Simulation summary

Calculations on CsIrCl6 (R-3m) with r2SCAN+rVV10 yield a formation energy per atom of -1.06 eV atom⁻¹. Calculations on CaCeReH6 (F-43m, no. 216) with r²SCAN yield a formation energy per atom of -0.61 eV atom⁻¹. With r²SCAN, we obtain for ZrTiSbP (P-3m1, no. 164) a formation energy per atom of -1.14 eV atom⁻¹. Calculations on Rh3PtGe2 (Pmc21) with r²SCAN yield a formation energy per atom of -0.45 eV atom⁻¹.